{"compound": "monoclinic In8PAs7", "space_group": "Pm", "method": "PBE", "density [g/cm³]": 5.234, "mean distance to the nearest neighbour [Å]": 2.655, "lattice constant a [Å]": 7.545, "lattice constant b [Å]": 4.356, "lattice constant c [Å]": 14.45, "β of the conventional cell [°]": 100.1}
{"compound": "zinc telluride (ZnTe)", "method": "PBE", "remark": "doubtful", "mean electronic relative permittivity": 9.102, "experimental value": "electronic permittivity = 7.3 (optical dielectric constant)"}